Computed values

We ran DFT-PBEsol on ReSnS2Te2 (Imm2) and found that its formation energy from the elements is -0.25 eV per atom.
When Ta2Nb2VN5 (#12) is calculated with optB88-vdW (remark: doubtful: it includes the strain energy of another functional's geometry), the formation energy from the elements is -1.13 eV per atom.
When LuAu2B2C (#139) is calculated with DFT-PBEsol, the formation energy from the elements is -0.11 eV per atom.
We ran AM05 on NaBCl4 (#63) (remark: doubtful: it includes the strain energy of another functional's geometry) and found that its formation energy from the elements is -1.22 eV per atom.
We ran DFT-r2SCAN on SnGe2SiO8 (Imm2) and found that its formation energy from the elements is -2.03 eV per atom.
When Li2Ag3 (#139) is calculated with MACE-MPA-0 (machine-learned potential), the formation energy from the elements is -0.19 eV per atom.
We ran DFT (LDA) on ordered SrHf0.5Zr0.5O3 (#38) and found that its formation energy from the elements is -3.72 eV per atom.
When BiSbTe3 (#160) is calculated with DFT (LDA), the formation energy from the elements is -0.16 eV per atom.
We ran PBE+U on RuFeP6O18 (#2) and found that its formation energy from the elements is -2.41 eV per atom.
We ran DFT-r2SCAN on RhNiAl2 (#123) and found that its formation energy from the elements is -0.91 eV per atom.
We ran DFT (LDA) on HfW2VSi4 (#6) (remark: doubtful: it includes the strain energy of another functional's geometry) and found that its formation energy from the elements is -0.31 eV per atom.
When GaSb2BN4 (#25) is calculated with rev-vdW-DF2, the formation energy from the elements is 0.42 eV per atom.
When Cu2MnTiS4 (I-42m) is calculated with DFT-PBEsol (remark: not the ground state), the formation energy from the elements is -0.70 eV per atom.
When Al2B2N3Sb (#156) is calculated with SevenNet-0 (machine-learned potential) (remark: doubtful: it includes the strain energy of another functional's geometry), the formation energy from the elements is -0.12 eV per atom.
We ran DFT-PBE on ordered Sc0.5In0.5N (#65) (remark: doubtful: it includes the strain energy of another functional's geometry) and found that its formation energy from the elements is -0.74 eV per atom.
We ran DFT-PBE on TiMoN2 (#164) and found that its formation energy from the elements is -0.99 eV per atom.